Calculated properties

formula & case & theory & remark & mean phonon-defect scattering rate (2 THz) [ns⁻¹] & mean phonon-defect scattering rate (3 THz) [ns⁻¹] & mean phonon-defect scattering rate (4 THz) [ns⁻¹] & mean phonon-defect scattering rate (6 THz) [ns⁻¹] & mean phonon-defect scattering rate (8 THz) [ns⁻¹] & mean phonon-defect scattering rate (12 THz) [ns⁻¹] \\
\hline
4H-SiC & Bi atom occupying a C lattice site, 4H polytype, hexagonal (h) C site, charge +1, no free-carrier scattering, 1e20 defects/cm³ & PBEsol (partly with r²SCAN force constants) + T-matrix and Boltzmann transport & the same calculation in r2SCAN missed its lab check on dopants that give free carriers; the defect's scattering is probably a little low; from a small supercell, whose images affect the defect strongly & 15 & 1100 & 82 & 48 & 130 & 120 \\